DFT results

formula; space group; method; formation energy [eV per atom]
Au6MgSb; No. 123; r2SCAN meta-GGA; -0.14